a film of Ba2PCl(01-12) on SiC2N4(111), fit 3 was studied in r2SCAN+rVV10, where its ideal work of separation (W_sep) equals 1.19 J/m², its minimum interfacial distance equals 2.13 angstrom and its interface dipole equals -1.98 eV.
Pnma PrScO3(100) on I-42d CuGaSe2(110) was studied in r2SCAN+rVV10, where its ideal work of separation (W_sep) equals 1.15 J/m², its minimum interfacial distance equals 1.88 angstrom and its interface dipole equals -1.28 eV.
Pnma SrGd2O4(001) on Pm-3m BaSnO3(110) was studied in r2SCAN+rVV10, where its ideal work of separation (W_sep) equals 1.78 J/m², its minimum interfacial distance equals 2.03 angstrom and its interface dipole equals -0.450 eV.
R3m NiS(10-11) on I41/amd YSi2(103) was studied in r2SCAN+rVV10, where its ideal work of separation (W_sep) equals 1.60 J/m², its minimum interfacial distance equals 2.17 angstrom and its contact potential V_c equals 1.15 eV.
Within r2SCAN+rVV10, a film of NdCd(110) on ThTe(110) is found to have an ideal work of separation (W_sep) of 1.94 J/m², a minimum interfacial distance of 3.34 angstrom and a contact potential V_c of 0.886 eV.
a film of cubic C(100) on HfO2(010) [Pbca], fit 2 was studied in r2SCAN+rVV10, where its ideal work of separation (W_sep) equals 3.46 J/m², its minimum interfacial distance equals 1.46 angstrom and its interface dipole equals 1.79 eV.
a film of Sb2Te(0001) on SrCuAs(11-20) was studied in r2SCAN+rVV10 (remark: this method failed a lab check: work of separation), where its ideal work of separation (W_sep) equals 0.710 J/m².
a film of Nb3B4(101) on TiSi(001), fit 4 was studied in r2SCAN+rVV10, where its ideal work of separation (W_sep) equals 3.16 J/m², its minimum interfacial distance equals 2.10 angstrom and its contact potential V_c equals 0.0447 eV.